monoclinic CuPd2F6 (C2/c, #15) was studied in r2SCAN+rVV10, where its distance to the next valence band of its spin equals 0.08 eV.

Within r2SCAN+U, monoclinic Sr2CoO3Cl (P21/m, #11) is found to have a distance to the next valence band of its spin of 0.01 eV.

Within r2SCAN+U, monoclinic BaFe2(SeO3)4 (P2/c, #13) is found to have a distance to the next valence band of its spin of 0.00 eV.

triclinic Bi6TcO12 (P-1, #2) was studied in r2SCAN meta-GGA, where its distance to the next valence band of its spin equals 0.66 eV.

2H-TaSe2 was studied in r2SCAN+rVV10, where its distance to the next valence band of its spin equals 0.00 eV.

Within r2SCAN meta-GGA, monoclinic Na5PuO4 (C2/m, #12) is found to have a distance to the next valence band of its spin of 0.23 eV.

monoclinic FrNiNbO2F4 (C2, #5) was studied in r2SCAN+U, where its distance to the next valence band of its spin equals 0.00 eV.

monoclinic NaTlMnBr4 (P21/m, #11) was studied in r2SCAN+U+rVV10, where its distance to the next valence band of its spin equals 0.04 eV.

monoclinic Na3Cu(CO3)(PO4) (P21/m, #11) was studied in r2SCAN meta-GGA, where its distance to the next valence band of its spin equals 0.03 eV.

Within r2SCAN+rVV10, monoclinic Rb3YNp2Te6 (C2/m, #12) is found to have a distance to the next valence band of its spin of 0.10 eV.

Within r2SCAN+U, triclinic MgV2O4 (P-1, #2) is found to have a distance to the next valence band of its spin of 0.13 eV.

monoclinic K2PuI4Cl2 (C2/m, #12) was studied in r2SCAN+rVV10, where its distance to the next valence band of its spin equals 0.14 eV.